Simulation summary

MgHg2Te3 (100) (Cmc2_1) (13.7 Å slab) was studied in MACE-MPA-0 (machine-learned potential), where its surface energy σ equals 0.06 J/m^2.
Ca substituting for Mg (site 1 of 2) in SrMg2Rh (R3m) (1 in 16) was studied in DFT (r2SCAN), where its density of states N(E) averaged over approximately EF ± 0.4 eV equals 0.477 states/eV per atom.
Within DFT (PBEsol), Fe2Si (11-20) (P-3m1) (5.8 Å slab) is found to have a surface energy σ of 2.50 J/m^2.
Ni2Pt2AlSi7 (Fmm2) was studied in DFT (r2SCAN), where its ΔHf equals -0.46 eV per atom.
Pt substituting for Rh in CrRh2Sn (P4/mmm) (1 in 16) was studied in PBEsol+DMFT, where its highest long-lived on-site d-electron moment in the paramagnetic (PM) phase equals 3.794 μ_B and its largest equal-time local magnetic moment of any d shell equals 3.973 μ_B.
Within mBEEF, Sr3TaNbO8 (R3m) is found to have a computed band gap of 5.22 eV.
A Si_{Al} center (site 2 of 5) in ordered Ga0.375Al0.625P0.625As0.375 (Cm) (10% Si doping) was studied in DFT (r2SCAN), where its lattice parameter along the a axis equals 25.51 Å, its cell length b equals 3.930 Å, its c equals 6.779 Å, its ⟨d⟩ from the doped site to its 4 NNs equals 2.335 Å and its change in cell volume per atom equals -0.689 %.
Within v2-sregTM, an isolated sheet of ZrNbTe4 (C2/m) (2 ML) is found to have a density of states N(E) averaged over approximately EF ± 0.2 eV of 0.581 states/eV per atom.
VNbO4 (100) (P-42_1m) (9.4 Å slab) was studied in vdW-DF (remark: doubtful: it includes the strain energy of another functional's geometry), where its surface energy σ equals 1.06 J/m^2.
Within DFT (r2SCAN), Sc3AgIn2 (10-10) (P-3m1) (4.3 Å slab) is found to have an average nearest-neighbor distance ⟨dNN⟩ of 2.876 Å, a slab thickness between the outermost nuclei of 2.962 Å and a minimum distance between any two atoms of 2.700 Å.
Within DFT (PBEsol), Sr3PtIn3Sn2 (P-62m) is found to have a volume per atom of 26.6 Å^3/atom.
Within PBEsol+U, K2NiO2 (I4/mmm) is found to have a largest on-site spin moment of 1.465 μ_B.